First-principles data

Q: What does HSE06 hybrid DFT give for the orthorhombic HfTi2SiO8 (100) surface (space group Imm2) (slab thickness = 9.6 Å)?
A: The E_surf is 0.86 J/m^2.

Q: What does rev-vdW-DF2 give for TaMo3Se7Te (space group Cm)?
A: The density of states within about 0.4 eV of the Fermi energy is 0.372 states/eV per atom.

Task: estimate the DFT (PBEsol) result for the orthorhombic Ta3W2Mo3 (010) surface (space group Immm) (slab thickness = 6.7 Å).
Answer: WF 4.78 eV

Task: estimate the DFT-LDA result for the (010) surface of CdZnTe2 (space group Pmc21) (7.7 Å film) (remark: doubtful: it includes the strain energy of another functional's geometry).
Answer: E_surf 0.41 J/m^2

Task: estimate the DFT (PBEsol) result for orthorhombic YSi (space group Cmcm).
Answer: bulk modulus B 92 GPa

Task: estimate the DFT-LDA result for the orthorhombic CsAgCl2 (001) surface (slab thickness = 5.5 Å).
Answer: valence band maximum below the vacuum level 5.74 eV

Task: estimate the r²SCAN+SOC result for the tetragonal Ba2TiSe4 (100) surface (space group I4/mmm) (slab thickness = 7.4 Å) (remark: doubtful: it includes the strain energy of another functional's geometry).
Answer: E_surf 0.49 J/m^2

Q: What does TASK give for tetragonal Ni18Al4GaSi (space group I4/mmm)?
A: The total magnetic moment per atom is 0.19 μB/atom.